Calculated properties

With r2SCAN meta-GGA, we obtain for Pt3Sr (Pm-3m, No. 221) a density of 15.28 g cm⁻³, a cohesive energy of 5.08 eV/atom and an electronic DOS g(EF) of 1.053 per eV per atom. With r2SCAN meta-GGA, we obtain for Ir3Os3Th2Si4 (P6/mmm, No. 191) a density of 14.35 g cm⁻³, a formation energy ΔEcp relative to the most competing phases of 114 meV/atom, a cohesive energy of 7.15 eV/atom and an electronic DOS g(EF) of 0.43 per eV per atom. With r2SCAN+U, we obtain for LiFe2F6 (P21) a density of 3.79 g cm⁻³ and a formation energy ΔEcp relative to the most competing phases of 12 meV/atom. Calculations on Lu2Ba3O6 (I4/mmm, No. 139) with r2SCAN meta-GGA yield a density of 7.20 g cm⁻³, a formation energy ΔEcp relative to the most competing phases of 16 meV/atom and a cohesive energy of 6.16 eV/atom. Calculations on AlScCO (P-3m1, No. 164) with r2SCAN+rVV10 yield a density of 3.58 g cm⁻³, a formation energy ΔEcp relative to the most competing phases of 39 meV/atom and a cohesive energy of 6.55 eV/atom. Calculations on BiTeF (P63mc) with r2SCAN+D4 yield a density of 7.24 g cm⁻³ and a formation energy ΔEcp relative to the most competing phases of 110 meV/atom. Calculations on Mg2KRbP2 (P4/nmm, No. 129) with r2SCAN+rVV10 yield a density of 2.56 g cm⁻³, a formation energy ΔEcp relative to the most competing phases of 0 meV/atom and a cohesive energy of 2.88 eV/atom. With r2SCAN meta-GGA, we obtain for PdLi2O3 (C2/m, No. 12) a density of 5.18 g cm⁻³, a formation energy ΔEcp relative to the most competing phases of -82 meV/atom and a cohesive energy of 4.07 eV/atom. Calculations on V3AlNaO8 (Cm, No. 8) with r2SCAN+U yield a density of 3.96 g cm⁻³. With r2SCAN meta-GGA, we obtain for Lu2HfRe5Al (R-3m) a density of 15.65 g cm⁻³, a cohesive energy of 6.67 eV/atom and an electronic DOS g(EF) of 0.55 per eV per atom. With r2SCAN+rVV10, we obtain for VFe2TlS4 (Cm, No. 8) a density of 4.21 g cm⁻³ and a cohesive energy of 4.38 eV/atom. With r2SCAN meta-GGA, we obtain for Tm2PtGe6 (Amm2) a density of 9.14 g cm⁻³, a formation energy ΔEcp relative to the most competing phases of 95 meV/atom and an electronic DOS g(EF) of 0.23 per eV per atom. With r2SCAN+D4, we obtain for HgI2 (Cmc2_1, No. 36) a density of 6.14 g cm⁻³ and a formation energy ΔEcp relative to the most competing phases of -69 meV/atom. In experiments on it, the density is 6.094 g/cm³ (β (yellow, orthorhombic)). With r2SCAN meta-GGA, we obtain for MnGe (P6_3/mmc, No. 194) (non-spin-polarized) a density of 8.02 g cm⁻³, a cohesive energy of 3.25 eV/atom and an electronic DOS g(EF) of 0.575 per eV per atom. Calculations on MgMnO6H6 (R3, No. 146) with r2SCAN+rVV10 yield a density of 2.94 g cm⁻³, a formation energy ΔEcp relative to the most competing phases of 21 meV/atom and a cohesive energy of 4.17 eV/atom. Calculations on W3MoSi8 (C222) with r2SCAN meta-GGA yield a density of 9.05 g cm⁻³, a formation energy ΔEcp relative to the most competing phases of 121 meV/atom, a cohesive energy of 5.80 eV/atom and an electronic DOS g(EF) of 0.21 per eV per atom. Calculations on Ba2NBr (P-3m1, No. 164) with r2SCAN+rVV10 yield a density of 5.46 g cm⁻³ and a cohesive energy of 4.18 eV/atom. Calculations on Al4Co5Mg (C2/m, No. 12) with r2SCAN meta-GGA yield a density of 6.13 g cm⁻³, a cohesive energy of 4.34 eV/atom and an electronic DOS g(EF) of 0.203 per eV per atom. With HSE06 hybrid DFT, we obtain for ThLu2S4 (P2/m, No. 10) a density of 7.09 g cm⁻³. Calculations on Sr4SiI4 (C2/m, No. 12) with r2SCAN+rVV10 yield a density of 4.01 g cm⁻³, a formation energy ΔEcp relative to the most competing phases of 39 meV/atom and a cohesive energy of 3.52 eV/atom. Calculations on Cr2NiS4 (C2/m, No. 12) with r2SCAN meta-GGA yield a density of 4.23 g cm⁻³. Calculations on K2CoI2Br2 (P-4) with r2SCAN+U yield a density of 2.95 g cm⁻³ and a formation energy ΔEcp relative to the most competing phases of 20 meV/atom. With GGA-PBE, we obtain for TiCaBaO4 (P2_1/m, No. 11) a density of 3.96 g cm⁻³, a formation energy ΔEcp relative to the most competing phases of 46 meV/atom and a cohesive energy of 6.09 eV/atom. Calculations on WLi2O4 (Fd-3m, No. 227) with GGA-PBE yield a density of 5.56 g cm⁻³, a formation energy ΔEcp relative to the most competing phases of 10 meV/atom and a cohesive energy of 5.69 eV/atom.